Computed values

formula; system; functional; remark; EIS relative to isolated DB⁰ + H2(g) + h⁺ at the In0.5Ga0.5As VBM [eV]; energy of the transition state measured from the separated neutral dangling bond, H2 gas molecule and hole at the top of the In0.5Ga0.5As valence band [eV]; final-state energy EFS measured from the separated neutral dangling bond, gas-phase H2 and hole at the top of the In0.5Ga0.5As valence band [eV]
a Ga dangling bond (backed by three As) near the interface of Al2O3 on In0.5Ga0.5As(110); 0.8 Å into the In0.5Ga0.5As from interface 2, the lower (110) face of In0.5Ga0.5As against Al2O3, total charge +1, reaction: Ga-H + H in a bond of the channel → bare Ga + H2; HISS; "one path at one site in one model; the bonds that change differ from those named; not checked against measurements"; -1.25; -0.09; -1.43